When the reaction O-H* + Mo(NtBu)2(NMe2)2 → O-Mo(NtBu)(NHtBu)(NMe2)2* (Mo(NtBu)2(NMe2)2 = bis(tert-butylimido)bis(dimethylamido)molybdenum) on a-SiO2 (4.1 OH/nm²) (supercell area of 1.45 nm²) is calculated with r2SCAN+rVV10 (remark: one patch of a glass that a learned potential made; the reference surface relaxed to a lower form; the slab has a lower form), the Bader charge of the reacting O atom at the transition state is -1.52 e, the Bader charge of the reacting H atom at the transition state is 0.59 e, the Bader charge of the reacting Mo atom at the transition state is 2.27 e and the Bader charge of the reacting N atom at the transition state is -1.20 e.
When the reaction O-[C10H23Si]* + MoCl5 → O-MoCl4* + [C10H23Si]Cl at a full inhibitor layer of (dimethylamino)dimethyl(octyl)silane (bound by SiMe2(nOct)(NMe2) + H* → SiC10H23* + C2H7N; 2.7 per nm²), less one molecule per cell, on amorphous Al2O3 with 7.2 OH per nm² (1.11 nm² cell) is calculated with r2SCAN+rVV10 (remark: an unconfirmed saddle; energies may be too low, as the slab itself rearranged; one patch of a glass that a learned potential made; the slab has a lower form), the Bader charge of the reacting O atom at the transition state is -1.37 e, the Bader charge of the reacting Si atom at the transition state is 2.87 e, the Bader charge of the reacting Mo atom at the transition state is 2.21 e and the Bader charge of the reacting Cl atom at the transition state is -0.59 e.
When the reaction [C6H15O3Si]* + Ru(dmbd)(CO)3 → [C6H15O3Si]Ru(dmbd)(CO)2* + CO (Ru(dmbd)(CO)3 = tricarbonyl(2,3-dimethylbutadiene)ruthenium) at a full inhibitor layer of trimethoxy(propyl)silane (bound by Si(nPr)(OMe)3 → SiC6H15O3* + ½ H2; 1.9 per nm²) on clean ruthenium (0001) surface (supercell area of 1.57 nm²) is calculated with r2SCAN+rVV10, the Bader charge of the reacting O atom at the transition state is -1.39 e, the Bader charge of the reacting Ru atom at the transition state is 0.81 e and the Bader charge of the reacting C atom at the transition state is 1.14 e.
When the reaction [C2H3O2]* + HfCp2Cl2 → Cl* + [C2H3O2]Hf(C5H5)2Cl* (HfCp2Cl2 = dichlorobis(cyclopentadienyl)hafnium) at a full inhibitor layer of acetic acid (bound by AcOH + OH* → C2H3O2* + H2O; 6.7 per nm²), less one molecule per cell, on a-HfO2 (6.7 OH/nm²) (supercell area of 1.19 nm²) is calculated with r2SCAN+rVV10 (remark: an unconfirmed saddle; one patch of a glass that a learned potential made), the Bader charge of the reacting O atom at the transition state is -1.31 e and the Bader charge of the reacting Cl atom at the transition state is -0.72 e.
When the reaction O-[C5H13O2Si]* + Hf(NMe2)4 → O-Hf(NMe2)3* + [C5H13O2Si]NMe2* (Hf(NMe2)4 = tetrakis(dimethylamido)hafnium) at a full inhibitor layer of trimethoxy(propyl)silane (bound by Si(nPr)(OMe)3 + H* → SiC5H13O2* + CH4O; 2.0 per nm²), less one molecule per cell, on a-TiO2 (4.1 OH/nm²) (supercell area of 1.46 nm²) is calculated with r2SCAN+rVV10 (remark: an unconfirmed saddle; one patch of a glass that a learned potential made), the Bader charge of the reacting O atom at the transition state is -1.22 e, the Bader charge of the reacting Si atom at the transition state is 3.13 e, the Bader charge of the reacting Hf atom at the transition state is 2.50 e and the Bader charge of the reacting N atom at the transition state is -1.46 e.
We ran r2SCAN+rVV10 on the reaction O-H* + Hf(NEtMe)4 → O-Hf(NEtMe)3* + HNEtMe (Hf(NEtMe)4 = tetrakis(ethylmethylamido)hafnium) on hydroxylated m-ZrO2(-111) surface (4.5 bridging OH/nm²) (supercell area of 1.33 nm²) and found that its Bader charge of the reacting O atom at the transition state is -1.32 e, its Bader charge of the reacting H atom at the transition state is 0.59 e, its Bader charge of the reacting Hf atom at the transition state is 2.55 e and its Bader charge of the reacting N atom at the transition state is -1.24 e.